Simulation summary

TaNbN2 (P-6m2) by PET-OMat-S (machine-learned potential) -> elastic stiffness constant C44 183.7 GPa, Poisson's ratio (Voigt–Reuss–Hill average) 0.276, polycrystalline longitudinal sound velocity 7.057 km s⁻¹, transverse wave speed c_T in a polycrystalline solid 3.925 km s⁻¹, Θ_D (elastic) 588.1 K